MoIr9 [P-6m2]
functional: PET-OMat-S (machine-learned potential)
elastic constant C44: 85.76 GPa
Poisson's ratio (Hill average): 0.320

ordered Cd₀.₈₇₅Zn₀.₁₂₅Se [#156]
functional: PET-OMat-S (machine-learned potential)
elastic constant C44: 14.38 GPa
Poisson's ratio (Hill average): 0.344
longitudinal speed of sound in a polycrystal: 3.549 km/s
transverse speed of sound in a polycrystal: 1.731 km/s
elastic Debye temperature: 188.2 K

Ga2PSb [P-4m2]
functional: PET-OMat-S (machine-learned potential)
elastic constant C44: 43.31 GPa

ordered Zn₀.₅Hg₀.₅S [#156]
functional: MACE-MPA-0 (machine-learned potential)
elastic constant C44: 18.42 GPa

Sc₃Tl [#221]
functional: r2SCAN meta-GGA
elastic constant C44: 33.85 GPa
Poisson's ratio (Hill average): 0.314
longitudinal speed of sound in a polycrystal: 4.056 km/s
transverse speed of sound in a polycrystal: 2.110 km/s
elastic Debye temperature: 246.7 K

VCo₄Si₁₀ [#139]
functional: MACE-MPA-0 (machine-learned potential)
elastic constant C44: 94.83 GPa

Ce₂MnN₂Cl₂ [#139]
functional: MACE-MPA-0 (machine-learned potential)
elastic constant C44: 22.31 GPa
Poisson's ratio (Hill average): 0.261
longitudinal speed of sound in a polycrystal: 4.297 km/s
transverse speed of sound in a polycrystal: 2.444 km/s
elastic Debye temperature: 312.8 K

Mg₂CdZnO₄ [#166]
functional: MACE-MPA-0 (machine-learned potential)
elastic constant C44: 58.37 GPa
Poisson's ratio (Hill average): 0.298
longitudinal speed of sound in a polycrystal: 6.486 km/s
transverse speed of sound in a polycrystal: 3.478 km/s
elastic Debye temperature: 524.5 K